Simulation summary

Calculations on MoS2 (6 layers) in stacking configuration AbA→BcB→CaC→AbA→BcB→AbA (anion positions in capital letters, lowest atomic plane first) with optB86b-vdW (remark: not checked against measurements) yield a VB edge position relative to E_vac on the upper side of -5.487 eV and a conduction band minimum relative to the top vacuum level of -4.600 eV.